crystal & symmetry & system & functional & result \\
\hline
Y$_{8}$MnFe$_{4}$Sc$_{2}$GaO$_{24}$ & Cc & transition: Néel & r2SCAN fit to orders, Monte Carlo & T_N from exchange constants fitted to spin-configuration energies 357 K \\
CrRu$_{3}$Si$_{4}$ & R3 & - & r²SCAN & shear elastic modulus 122 GPa; modulus of elasticity 309 GPa \\
Hf3IrC2 & P63/mmc & (20-21) surface & r²SCAN & E$_{surf}$ 2.04 J m⁻² \\
InSbS & R$\bar{3}$m & - & r2SCAN+rVV10 & calculated density 5.02 g/cc; decomposition energy (negative if stable) 69 meV/atom; E$_{coh}$ per atom 3.26 eV/atom \\